First-principles data

At the PBEsol level, the (010) surface of Zr2S3 (C2/m) shows an electron work function of 4.2 eV.

At the r2SCAN level, a (332) slab of Ta2Si (I4/mcm, tetragonal) shows an electron work function of 4.3 eV.

According to r2SCAN, a (112) slab of Mo3Si4 (I4/mmm, tetragonal) has an electron work function of 4.2 eV.

At the r2SCAN level, a (10-1) slab of PtIn (C2/m, monoclinic) shows an electron work function of 4.6 eV.

According to r2SCAN, the (111) surface of Nb3Ir (Pm-3n) has an electron work function of 3.8 eV.

According to r2SCAN, a (101) slab of Fe5B6 (Cmmm, orthorhombic) has an electron work function of 5.0 eV.

According to r2SCAN, a (112) slab of CoZn3 (I4/mmm, tetragonal) has an electron work function of 4.6 eV.

At the r2SCAN level, the (210) surface of B2 TiZn (Pm-3m) shows an electron work function of 4.1 eV.

According to r2SCAN, a (11-20) slab of Zr5Sb4 (P6_3/mcm, hexagonal) has an electron work function of 3.7 eV.

At the r2SCAN level, a (11-1) slab of GdNi2B2 (C2/c, monoclinic) shows an electron work function of 2.6 eV.

At the r2SCAN level, the (100) surface of Y6Ir5 (Immm) shows an electron work function of 3.4 eV.

According to r2SCAN, a (111) slab of L21 Ni2TaAl (spin-unpolarized) has an electron work function of 4.6 eV.

According to r2SCAN, the (110) surface of Zr3TaSi2 (Fmm2) has an electron work function of 3.4 eV.

According to r2SCAN, the (111) surface of RbZnSn3 (Cmcm) has an electron work function of 2.8 eV.

According to r2SCAN, the (11-2) surface of Hf7N8 (P-1) has an electron work function of 2.2 eV.

According to r2SCAN, a (110) slab of FeB-type TiSi has an electron work function of 4.1 eV.

At the r2SCAN level, a (11-2) slab of Pd3Au7 (C2/m, monoclinic) shows an electron work function of 5.2 eV.

At the r2SCAN level, a (22-1) slab of Ti5O2 (C2/c, monoclinic) shows an electron work function of 3.9 eV.

According to r2SCAN, the (0001) surface of Zr5Sn4 (P63/mcm) has an electron work function of 3.7 eV.

At the r2SCAN level, the (110) surface of TaGe (P213) shows an electron work function of 4.7 eV.

At the r2SCAN+rVV10 level, a (131) slab of Ho4InSe2 (Cmcm, orthorhombic) shows an electron work function of 3.4 eV.

According to r2SCAN, a (210) slab of pyrite-type NiAs2 (spin-unpolarized) has an electron work function of 5.0 eV.

At the r2SCAN level, a (21-31) slab of Mg2RhCu3 (R-3m, rhombohedral) shows an electron work function of 4.0 eV.

At the r2SCAN level, a (101) slab of Hf2Ta2C3 (C2/m, monoclinic) shows an electron work function of 3.8 eV.

At the r2SCAN level, the (01-18) surface of MnPt2Al4 (R-3m) shows an electron work function of 4.7 eV.

At the r2SCAN level, the (10-1) surface of Ti4Ta2C5 (C2/m) shows an electron work function of 3.8 eV.

At the r2SCAN level, a (105) slab of ThCr2Si2-type LaCo2Si2 (I4/mmm, tetragonal) shows an electron work function of 3.2 eV.

According to r2SCAN, a (110) slab of Ti2NbSi (P4_2/n, tetragonal) has an electron work function of 3.6 eV.

At the r2SCAN level, the (10-11) surface of Fe3Al2Ge (P63/mmc) shows an electron work function of 4.2 eV.

According to r2SCAN, a (21-30) slab of Zr2MnFe3 (P6_3/mmc, hexagonal) has an electron work function of 3.7 eV.

According to r2SCAN, a (031) slab of NbNiAl (Imma, orthorhombic) has an electron work function of 4.1 eV.

According to r2SCAN, the (001) surface of Co3C (Pnma) has an electron work function of 4.8 eV.